Calculated properties

the gas-phase reaction BiH2(tBu) → BiH2 + tBu
functional: CCSD(T)//PBE0-D3(BJ)
remark: not checked against measurements
enthalpy of bond dissociation at 298 K: 182.7 kJ mol⁻¹

the gas-phase reaction Al(NMe2)(OH)2 → Al(OH)2 + NMe2
functional: PBE0-D3(BJ)
remark: not checked against measurements
enthalpy of bond dissociation at 298 K: 363.1 kJ mol⁻¹
entropy of reaction at 298 K and 1 bar: 179 J/(mol K)

gas-phase reaction HfCp(OH)3 → HfCp(OH)2 + OH
functional: ωB97M-V//PBE0-D3(BJ)
remark: not checked against measurements
enthalpy of bond dissociation at 298 K: 514.8 kJ mol⁻¹
reaction free energy at 298 K and 1 bar: 473 kJ mol⁻¹
reaction free energy at 500 K and 1 bar: 444 kJ mol⁻¹
reaction free energy at 700 K and 1 bar: 417 kJ mol⁻¹

gas-phase reaction InF2(OH) → InF2 + OH
functional: CCSD(T)//PBE0-D3(BJ)
remark: not checked against measurements
enthalpy of bond dissociation at 298 K: 338.2 kJ mol⁻¹

gas-phase reaction Sn(NHtBu)4 → Sn(NHtBu)3 + NHtBu
functional: r²SCAN-D4//PBE0-D3(BJ)
remark: not checked against measurements
enthalpy of bond dissociation at 298 K: 228.9 kJ mol⁻¹

gas-phase reaction Mo(NH2)4 → Mo(NH2)3 + NH2
functional: r²SCAN-D4//PBE0-D3(BJ)
remark: not checked against measurements
enthalpy of bond dissociation at 298 K: 278.6 kJ mol⁻¹

gas-phase reaction Mo(CO)5(PF3) → Mo(CO)5 + PF3
functional: CCSD(T)//PBE0-D3(BJ)
enthalpy of bond dissociation at 298 K: 161.3 kJ mol⁻¹

the gas-phase reaction SeHBr → SeH + Br
functional: PBE0-D3(BJ)
enthalpy of bond dissociation at 298 K: 212.2 kJ mol⁻¹
entropy of reaction at 298 K and 1 bar: 105 J/(mol K)

gas-phase reaction AlEt3(PH3) → AlEt3 + PH3
functional: ωB97M-V//PBE0-D3(BJ)
remark: this method missed its lab check
enthalpy of bond dissociation at 298 K: 43.2 kJ mol⁻¹
reaction free energy at 298 K and 1 bar: 2 kJ mol⁻¹
reaction free energy at 500 K and 1 bar: -27 kJ mol⁻¹
reaction free energy at 700 K and 1 bar: -55 kJ mol⁻¹

gas-phase reaction HfCl(NH2)3 → Hf(NH2)3 + Cl
functional: ωB97M(2)//PBE0-D3(BJ)
remark: not checked against measurements
enthalpy of bond dissociation at 298 K: 530.8 kJ mol⁻¹

the gas-phase reaction AsH2(iPr) → AsH2 + iPr
functional: CCSD(T)//PBE0-D3(BJ)
enthalpy of bond dissociation at 298 K: 247.9 kJ mol⁻¹

gas-phase reaction BMe2(OtBu) → BMe2 + OtBu
functional: CCSD(T)//PBE0-D3(BJ)
remark: not checked against measurements
enthalpy of bond dissociation at 298 K: 568.4 kJ mol⁻¹

gas-phase reaction Ti(MeCp)(OEt)3 → Ti(MeCp)(OEt)2 + OEt
functional: ωB97M-V//PBE0-D3(BJ)
remark: not checked against measurements; unsure, as CCSD(T) disagrees
enthalpy of bond dissociation at 298 K: 339.1 kJ mol⁻¹
reaction free energy at 298 K and 1 bar: 277 kJ mol⁻¹
reaction free energy at 500 K and 1 bar: 233 kJ mol⁻¹
reaction free energy at 700 K and 1 bar: 188 kJ mol⁻¹

gas-phase reaction Pb(OH)2 → Pb(OH) + OH
functional: CCSD(T)//PBE0-D3(BJ)
remark: not checked against measurements
enthalpy of bond dissociation at 298 K: 329.8 kJ mol⁻¹

the gas-phase reaction SeMe(OEt) → SeMe + OEt
functional: PBE0-D3(BJ)
remark: not checked against measurements
enthalpy of bond dissociation at 298 K: 207.2 kJ mol⁻¹
entropy of reaction at 298 K and 1 bar: 168 J/(mol K)

gas-phase reaction Cu(OMe) → Cu + OMe
functional: PBE0-D3(BJ)
remark: not checked against measurements
enthalpy of bond dissociation at 298 K: 220.3 kJ mol⁻¹
entropy of reaction at 298 K and 1 bar: 114 J/(mol K)